Simulation summary

crystal & symmetry & case & theory & remark & result \\
\hline
Rh & Fm-3m & C trapped at a vacancy, C next to 5 Rh & PBEsol on rescaled r²SCAN geometries & not checked against measurements & E$_{b}$ of interstitial C to the vacancy (no ZPE, E$_{b}$ > 0 for attraction) 0.56 eV; vacancy trap binding energy for the carbon interstitial (attraction positive, r2SCAN ZPVE included) 0.56 eV \\
AuAl$_{2}$ & Fm-3m, cubic & V_Al–C complex, C surrounded by 4 Al and 1 Au, with matrix Au pushed off the regular sites & r²SCAN+rVV10 on rescaled r²SCAN geometries & not checked against measurements & E$_{b}$ of interstitial C to the vacancy (no ZPE, E$_{b}$ > 0 for attraction) 1.45 eV; vacancy trap binding energy for the carbon interstitial (attraction positive, r2SCAN ZPVE included) 1.46 eV \\
TiSi & Pnma, orthorhombic & V_Si–C complex, C adjacent to 7 Ti and 2 Si & r2SCAN & not checked against measurements & E$_{b}$ of interstitial C to the vacancy (no ZPE, E$_{b}$ > 0 for attraction) 2.46 eV; E$_{b}$ of interstitial C to the vacancy (with ZPE, E$_{b}$ > 0 for attraction) 2.52 eV \\
TiSi$_{2}$ & Fddd, orthorhombic & V_Ti–C complex, C coordinated by 4 Si & RPBE on rescaled r²SCAN geometries & not checked against measurements & E$_{b}$ of interstitial C to the vacancy (no ZPE, E$_{b}$ > 0 for attraction) 0.55 eV; vacancy trap binding energy for the carbon interstitial (attraction positive, r2SCAN ZPVE included) 0.55 eV \\
TiAl & P4/mmm, tetragonal & V_Al–C complex, C adjacent to 4 Ti and 1 Al & RPBE on rescaled r²SCAN geometries & not checked against measurements; run without spin, though r2SCAN would give the crystal moments & E$_{b}$ of interstitial C to the vacancy (no ZPE, E$_{b}$ > 0 for attraction) 0.20 eV; vacancy trap binding energy for the carbon interstitial (attraction positive, r2SCAN ZPVE included) 0.21 eV \\
Mo & Im-3m, cubic & C bound to a monovacancy, C coordinated by 5 Mo & r2SCAN & not checked against measurements & E$_{b}$ of interstitial C to the vacancy (no ZPE, E$_{b}$ > 0 for attraction) 1.65 eV; E$_{b}$ of interstitial C to the vacancy (with ZPE, E$_{b}$ > 0 for attraction) 1.67 eV \\
RuAl & Pm-3m & C trapped at a vacancy of Ru, C next to 2 Al and 3 Ru & r2SCAN & not checked against measurements; a site further from the vacancy may bind it more & E$_{b}$ of interstitial C to the vacancy (no ZPE, E$_{b}$ > 0 for attraction) 0.03 eV; E$_{b}$ of interstitial C to the vacancy (with ZPE, E$_{b}$ > 0 for attraction) 0.03 eV \\
CoSi & P213 & C trapped at a vacancy of Si, C next to 7 Co & RPBE on rescaled r²SCAN geometries & not checked against measurements & E$_{b}$ of interstitial C to the vacancy (no ZPE, E$_{b}$ > 0 for attraction) 2.72 eV; vacancy trap binding energy for the carbon interstitial (attraction positive, r2SCAN ZPVE included) 2.79 eV \\
Ni$_{3}$Al & Pm-3m, cubic & V_Ni–C complex, C coordinated by 5 Ni & RPBE on rescaled r²SCAN geometries & not checked against measurements; run without spin, though r2SCAN would give the crystal moments & E$_{b}$ of interstitial C to the vacancy (no ZPE, E$_{b}$ > 0 for attraction) 0.06 eV; vacancy trap binding energy for the carbon interstitial (attraction positive, r2SCAN ZPVE included) 0.07 eV \\